- Au$_{5}$AgAl (P4/mmm, no. 123): PET-OMAD-S (machine-learned potential) bulk modulus 133 GPa
- BaSrMg$_{4}$ (F-43m, no. 216): MACE-MPA-0 (machine-learned potential) bulk modulus 22 GPa